Computed values

[optB88-vdW//rev-vdW-DF2] NiCp(NO) adsorbed on Al/Ni-terminated NiAl(110) precovered with 4.3 C2H5 per nm², slab cell with a surface area of 0.94 nm² (remark: the same calculation in rev-vdW-DF2 missed its lab check on clean surfaces; the layer rearranges into a higher form than its reference, and a lower one may exist): E_ad (negative = bound) = -1.65 eV, adsorption energy relative to that on the clean surface (positive = destabilized) = 0.59 eV
[LAK on r2SCAN geometries] amorphous indium-gallium oxide (1:1 In:Ga), O atom (bonded to 1 In and 2 Ga at 1.84 to 2.05 Å), defect-free, melt-quenched sample 8 (remark: such values missed their lab check; a learned potential made the glass): nuclear quadrupole coupling constant C_Q of ¹⁷O = 4.87 MHz
[rev-vdW-DF2] reaction HfH(cyclo[CCHCHCHCH])Cp(NH)* → HfHCp(NH)* + cyclo[CCHCHCHCH]* on Hf/N-terminated HfN(100) (remark: this method missed its lab check; only an estimate, as no saddle converged): transition-state energy relative to the adsorbed reactant = 1.37 eV
[HSE06] MgZn₃Se₄ (space group P4̄3m), substitutional erbium impurity at the zinc site, alloy with an ordered atomic arrangement (remark: this method missed its lab check): upper limit of the stable charge-state range = 1 e, lowest charge state that is stable = 0.00 e
[PBE0-D3(BJ)/SMD//B3LYP-D4] wet-etch step in which HF₂⁻, with NH₄⁺ present, breaks the Si-Si bond of SiHF-Si on an edge of a ten-atom silicon cluster terminated by H (cluster model of the (100) Si face), in aqueous solution, associative reaction path, 1 M etchant as a preformed complex, 3 added explicit waters (remark: this method missed its lab check): reactant-complex free energy at 25 °C, referenced to the free reactants = 28.0 kJ/mol, relative Gibbs energy of TS1 (Si-F bond forming and H transfer, 25 °C, separated reactants taken as zero) = 37.9 kJ/mol, ΔG for forming the first intermediate, an adduct, from the separate reactants at 25 °C = 21.6 kJ/mol, ΔG(separated reactants → Int2) at 25 °C, with the bond cleaved and a new substituent on the central atom = 67.9 kJ/mol, ΔG‡ of TS3 for Si–O formation with H transfer at 25 °C, measured from the separated reactants = 67.6 kJ/mol, G(product complex) − G(separated reactants) at 25 °C = -62.9 kJ/mol
[r2SCAN on HSE06 geometries] 4H-SiC, complex formed by an interstitial hydrogen atom and a substitutional vanadium impurity at the silicon site, 4H polytype, charge +1, spin 1/2, on the quasi-cubic site of Si, about C1 symmetry, nucleus: H with 1 C at 1.09 Å and 1 V at 1.85 Å, part of the defect, 1.85 Å from the atom with the most spin: A_iso(¹H) = -4.54 MHz, ¹H anisotropic hyperfine constant b (A∥ = a + 2b) = 12.6 MHz, net unpaired spin inside the atomic Voronoi polyhedron = 0.026 electrons
[GGA-PBEsol] As solute at the Cu(111)∥bcc-Ta(110) CSL interface, A = 0.78 nm² per solute, coincidence lattice of 14:10 surface meshes, azimuthal rotation 10.2°, Ta strained by 3.1% and -2.7% (remark: the same calculation in r2SCAN missed its lab check; an idealized interface, with no sites tried inside the Ta; the conductor would break within itself first): free-surface minus interface segregation energy per solute atom (Rice-Wang, negative = embrittling), with the solute on the Cu fracture surface = -0.60 eV
[PBEsol on rescaled r2SCAN geometries] Ni₂Al₃ (space group P3̄m1), freestanding 0.42-nm-thick (101̄0)-oriented thin film, 4 atomic planes, top and bottom surfaces terminated by aluminum (remark: this method missed its lab check on elements' work functions): work function = 4.16 eV
[LDA] wurtzite-structure GaN containing 16.7 at.% calcium and 16.7 at.% zirconium relative to total cations, (0001) thin film under +2% biaxial strain, one quasirandom Ga₃₂Ca₈Zr₈N₄₈ supercell (remark: not checked against measurements): thickness-mode electromechanical coupling coefficient kt² = 15.3 %
[HSE06 ΔSCF on r2SCAN+rVV10 geometries] 2×1-reconstructed Ge(100) slab with both atoms of every dimer singly H-terminated, O atom (bonded to 2 Ge of the surface) of reacted RuO4 (split into GeHO3Ru (with GeH from the slab, on Ge) and O (on Ge)), adsorption density 0.78 nm⁻² (remark: not checked against measurements; other products may be lower): O 1s binding energy shift relative to O bonded to Ru in gas-phase RuO₄ = -5.11 eV
[PBEsol on HSE06 geometries] rutile GeO2 (space group P42/mnm), Hg on Ge's site, charge 0, spin 1, about D2h symmetry, nucleus: Ge with 6 O at 1.84 to 1.93 Å, 2.95 Å from the atom with the most spin, mean of 2 alike: ⁷³Ge quadrupolar coupling constant = -25.7 MHz, net unpaired spin inside the atomic Voronoi polyhedron = -0.001 electrons
[DD-r2SCAN] zinc blende GaAs (space group F4̄3m), nitrogen–copper complex (N_As–Cu_Ga), minimum-energy configuration at every charge state (remark: the spin is unsure): lowest principal value of the force dipole tensor at defect charge q = 0 (positive when it dilates the crystal) = -18.6 eV, intermediate eigenvalue of the elastic dipole tensor in charge state 0 (positive for lattice expansion) = -18.6 eV, P_1 in the 0 charge state (elastic dipole principal values ordered P_1 ≥ P_2 ≥ P_3, positive for dilatation of the crystal) = -9.6 eV
[r²SCAN] m-ZrO₂, scandium–chlorine complex (Sc_Zr–Cl_O), charge +2, on the O site with 3 Zr at 2.05 to 2.16 Å, atom: O with 1 Cl at 1.73 Å, 2 Zr at 2.20 to 2.39 Å and 1 Sc at 2.34 Å, 1.7 Å from the defect: net Bader charge on O in the ground state = -0.94 e, defect-induced change in the Bader charge on oxygen = 0.36 e
[PBEsol ΔSCF on r2SCAN+rVV10 geometries] clean amorphous Al₂O₃, Cl atom (bonded to Al of the surface) of reacted ZrCl4 (split into Cl3Zr (on Al and O) and Cl (on Al)), adsorption density 0.90 nm⁻² (remark: not checked against measurements; one small patch, and a learned potential made the glass; other products may be lower): Cl 2p3/2 binding energy shift relative to Cl bonded to Zr in gas-phase ZrCl₄ = -1.75 eV
[ωB97M-V/C-PCM//B3LYP-D4] H₃PO₄-promoted aqueous hydrolysis of the Si–H bond in a Si(SiH₃)(OH)₂-H cluster representing silicon, microsolvated by 3 extra waters, 1 mol/L etchant, associative route (remark: this method missed its lab check): reactant-complex free energy at 25 °C, referenced to the free reactants = 10.3 kJ/mol, Gibbs free energy change for forming the intermediate adduct from the separated reactants at 25 °C = 92.3 kJ/mol, ΔG(TS2, Si–H cleavage + H transfer) vs. separated reactants at 25 °C = 90.8 kJ/mol, G(product complex) − G(separated reactants) at 25 °C = -76.4 kJ/mol
[r²SCAN] amorphous In-Ga-Zn oxide (In:Ga:Zn = 2:3:1), In atom (bonded to 5 O; 3.50 Å from the defect) at interstitial H (charge -1; as H on metal; nearest metals In at 2.0 Å, In at 2.0 Å, Ga at 2.6 Å, Zn at 3.2 Å and In at 3.3 Å) (remark: not checked against measurements; a learned potential made the glass; usually not the lowest form at this charge; without the cell's charged background, about 0.2 eV higher per unit of positive charge; with the core hole its sign may differ): initial-state In 1s core-level shift (CLS) from the mean In binding energy in the defect-free film = 0.17 eV, In 1s binding energy shift without final-state effects, relative to the same atom in the absence of the defect = 0.07 eV
[r2SCAN on r2SCAN+rVV10 geometries] Ru(0001) surface with a 1/4 ML p(2×2) oxygen adlayer in hcp hollow sites, O atom (bonded to S, and to Ru of the surface) of intact adsorbed SO2, adsorption density 0.99 nm⁻²: O Bader charge (ground state) = -1.15 e, Bader atomic charge q(O) in the core-hole final state, hole charge counted = -0.75 e, gain in QTAIM electron population of the adsorbate due to the core hole (exaggerates the charge transfer) = 0.75
[RPBE on rescaled rev-vdW-DF2 geometries] H in place of one Ti atom 2.2 Å below the TiN(100) surface, H sits at the side of the vacancy, whose formation is included (remark: the same calculation in rev-vdW-DF2 missed its lab check on pure metals; reference state: run without spin, though it may be magnetic): segregation energy E_seg with respect to the same type of site at a depth of 4.2 Å (negative if this site is favoured) = -0.57 eV
[ωB97X-D3(BJ)] the product complex of the gas-phase ligand exchange Hf(CH3)F3 + Al(CH3)3 → Hf(CH3)2F2 + Al(CH3)2F, singlet: entropy minus the summed entropies of the isolated reactants, all at 1 bar and 298 K = -156.3 J/(mol K), r_F–Al (extra reactant–reactant bond) = 1.83 Å, Mayer bond order of the additional F–Al bond between the two reactants = 0.57, q_Hirshfeld (first reactant fragment) = 0.00 e
[binary-encounter-Bethe (BEB) theory on G0W0 levels//ωB97X-D3(BJ)] gaseous VH2, name: vanadium dihydride (remark: not checked against measurements): k_ion (Maxwellian electrons, k_BT = 2 eV) = 4.1e-16 m³/s, k_ion (Maxwellian electrons, k_BT = 3 eV) = 2.6e-15 m³/s, k_ion (Maxwellian electrons, k_BT = 5 eV) = 1.3e-14 m³/s, k_ion (Maxwellian electrons, k_BT = 10 eV) = 5.4e-14 m³/s
[ωB97M-V//ωB97X-D3(BJ)] gaseous Cr(CO)4(CNMe), name: tetracarbonyl(methyl isocyanide)chromium (remark: not checked against measurements): AEA = 1.35 eV, VDE (anion) = 1.96 eV
[harmonic transition-state theory on r2SCAN+rVV10//rev-vdW-DF2] reaction H2O* + O* → 2 OH* on Al/Rh-terminated RhAl(110) precovered with 6.9 Al(CH3) per nm², slab cell with a surface area of 1.01 nm² (remark: the same calculation in rev-vdW-DF2 missed its lab check on clean surfaces' barriers; an adsorbed state may be short-lived; the surface itself rearranges; the layer rearranges into a higher form than its reference, and a lower one may exist): log10 of the site-normalized forward rate constant in s⁻¹ at unit coverages, 200 °C = 4.2, log10 of the site-normalized forward rate constant in s⁻¹ at unit coverages, 300 °C = 5.1, log10 of the site-normalized forward rate constant in s⁻¹ at unit coverages, 400 °C = 5.8
[r2SCAN on r2SCAN+rVV10 geometries] Ir(111) surface with a 1/4 ML (2×2) oxygen overlayer in fcc hollow sites, surface O atom (bonded to Ir, and to Nb of the adsorbate; 0.9 Å above the adsorbate-free surface's top heavy atom) beside reacted NbCl5 (split into Cl4Nb (on Ir and O) and Cl (on Ir)), adsorption density 0.98 nm⁻² (remark: other products may be lower): O Bader charge (ground state) = -0.87 e, Bader atomic charge q(O) in the core-hole final state, hole charge counted = -0.62 e
[r2SCAN on r2SCAN+rVV10 geometries] hydroxylated monoclinic (1̄11) HfO₂ with surface densities of 2.3 × 10¹⁴ cm⁻² terminal OH, 2.3 × 10¹⁴ cm⁻² bridging OH and 2.3 × 10¹⁴ cm⁻² H₂O, surface O atom (bonded to H and Hf, and to In of the adsorbate; accepting an H bond from O; 0.3 Å below the adsorbate-free surface's top heavy atom) beside the adsorbed product of the step O-H* + InMe3 → O-InMe2* + CH4, adsorption density 0.76 nm⁻² (remark: the product may have lower forms): O Bader charge (ground state) = -1.33 e, Bader atomic charge q(O) in the core-hole final state, hole charge counted = -0.84 e